DFT results

compound  space group  case  theory  result  experimental value
Sn2Ge5Si  P3m1  -2.4% biaxial strain in the (0001) plane, other dimensions held  DFT (PBEsol)  ⟨dNN⟩ 2.461 angstrom; minimum distance from Ge to its nearest neighbors 2.401 angstrom; d_max from Ge to its first coordination shell 2.624 angstrom  -
Nb2Mo2Se5Te3  Pm  +1.6% uniaxial strain along [001], other dimensions held  PBE+D3(BJ)  electronic density of states near the Fermi level (within about 0.4 eV) 0.450 states/eV per atom; E_strained − E_unstrained 0.845 meV atom⁻¹; axial stress under uniaxial loading (tensile positive) 0.782 GPa  -
2H-SnS2  -  +2.4% biaxial strain in the (0001) plane  HSE06@PBE  computed VBM–CBM gap 1.76 eV  SnS2 (P-3m1): band gap = 2.21 eV (single crystal, grown by chemical vapor transport)
ordered Sn0.5Ge0.5O2  P321  -  r2SCAN meta-GGA  directionally averaged hole effective mass (harmonic mean) 1.558 m_e  -